First-principles data

compound, symmetry, system, experimental value, theory, remark, work function [eV]
ScAgGe, -, "thin film exposing the (10-10) face, ~8 Å thick, indexed on the ordered crystal's axes", -, r²SCAN+rVV10, -, 3.85
MnBiInTe4, R3m, "2D sheet, 1-layer", -, DFT (LDA), doubtful, 5.16
Ti2RuCu, P4/mmm, "(110)-oriented surface, slab thickness = 6.5 Å", -, DFT-r2SCAN, -, 4.38
Pd, Fm-3m, "(110) surface, 5.5 Å film", "work function = 5.2 eV (single crystal, (110) face, photoemission)", DFT-PBEsol, -, 5.08
corundum-type dititanium trioxide, -, "(0001)-oriented surface, slab thickness = 6.9 Å", "Ti2O3 (R-3c): work function = 3.9 eV (single crystal, (10-12) face, UHV cleaved)", DFT-PBEsol, -, 3.15
C54 titanium disilicide, Fddd, "(001)-oriented surface, slab thickness = 10.7 Å", TiSi2 (Fddd): work function = 3.95 eV, DFT-PBE, -, 3.68
ThAg2, P6/mmm, "(11-20)-oriented surface, slab thickness = 7.2 Å", -, DFT-PBEsol, -, 3.84
vulcanite (CuTe), Pmmn, "sheet, 1 layer", -, PBE+D3(BJ), -, 4.32
Bi2Sb2S3Te3, -, "Br substituting for S (next to 3 Sb) in a sheet, 1 in 6", -, PBE+D3(BJ), -, 4.41
KIn3, Fm-3m, "(110)-oriented surface, slab thickness = 10.7 Å", -, DFT-PBEsol, -, 2.69
PtPdSi2, Pmc21, "(010) surface, 18.0 Å film", -, DFT-PBE, -, 4.65
HfSeTe, P3m1, "2D sheet, 4-layer stack", -, rev-vdW-DF2, doubtful, 4.85